r2SCAN predicts that Cr1 S2 Tl1 (R-3m) has a total magnetic moment per atom of 0.75 μB per atom. Measurements on Cr1 S2 Tl1 (phase not stated) find a saturation moment per atom of 0.497 μB (powder, 3 K).